Simulation summary

Q: What does r²SCAN give for orthorhombic RbPb2F7 [Cmmm, orthorhombic]?
A: The real part of the dielectric constant at a wavelength of 633 nm is 0.62 and the optical dielectric constant (imaginary part, 633 nm) is 0.22.

Task: estimate the r²SCAN result for orthorhombic La2Pt3 [Immm, orthorhombic] (remark: metallic, and in good metals electrons carry most of the heat).
Answer: B/G 4.07, speed of sound (longitudinal) 3.40 km s⁻¹, transverse sound velocity 1.46 km s⁻¹, mean sound velocity v_m 1.65 km s⁻¹, T_Debye 173 K and κ_ph,min 0.43 W m⁻¹ K⁻¹

Task: estimate the r²SCAN shifted to the HSE06 gap result for rhombohedral SrZr(BO3)2 [R-3, rhombohedral].
Answer: refractive index in the long-wavelength limit 1.75, high-frequency dielectric constant ε_∞ 3.08, n(589 nm) 1.78, optical anisotropy Δn in the long-wavelength limit 0.075, refractive-index anisotropy at 589 nm 0.079 and Abbe value 52

Q: What does r²SCAN+rVV10 give for triclinic Hg2RuBr8 [P-1, triclinic]?
A: The average spin moment per Ru atom including induced moments is 2 Bohr magnetons.

Task: estimate the r²SCAN result for tetragonal Cs3TiOF5 [I4mm, tetragonal].
Answer: calculated band gap 4.62 eV

Task: estimate the r²SCAN+U result for Sr2Ni(SeO3)2Cl2 [P21/c].
Answer: mean net atomic charge of Sr from Bader analysis 1.69 e, mean net atomic charge of Ni from Bader analysis 1.33 e, mean net atomic charge of Se from Bader analysis 2.03 e, mean net atomic charge of Cl from Bader analysis -0.76 e and mean net atomic charge of O from Bader analysis -1.21 e

Task: estimate the r²SCAN result for orthorhombic ScZnAl2 [Cmcm, orthorhombic].
Answer: Zn quadrupolar coupling constant C_Q (absolute value) 4.89 MHz, highest NQR transition frequency for Zn 1.30 MHz, principal EFG component V_zz at the Al site -1.25 ×10²¹ V/m², Al quadrupolar asymmetry parameter η_Q 0.81, Al quadrupolar coupling constant C_Q (absolute value) 4.43 MHz and highest NQR transition frequency for Al 1.21 MHz

Task: estimate the r²SCAN result for orthorhombic Y2PdGa [Amm2, orthorhombic].
Answer: bandwidth of hyperbolic dispersion 0.00 eV and average interband ε₂ between 800 and 2500 nm 39

Task: estimate the r²SCAN+rVV10 result for robinsonite (Pb4Sb6S13).
Answer: mean atoms-in-molecules (AIM) basin volume for Pb 23.8 Å³, mean atoms-in-molecules (AIM) basin volume for Sb 21.8 Å³ and mean atoms-in-molecules (AIM) basin volume for S 26.3 Å³

Task: estimate the r²SCAN+U+rVV10 result for Rb3Ag2CrBr9 [P-3m1].
Answer: on-site magnetic moment m_Ag 0.14 Bohr magnetons and on-site magnetic moment m_Cr 3.03 Bohr magnetons

Q: What does r²SCAN+U give for tetragonal LaCrO4 [I4_1/amd, tetragonal]?
A: The E_above_hull is 2 meV/atom and the density ρ is 4.71 g/cm^3.

Q: What does r²SCAN give for Ca2Pt4GeSb3 [P-4m2]?
A: The bandwidth of hyperbolic dispersion is 0.00 eV and the average interband ε₂ between 800 and 2500 nm is 28.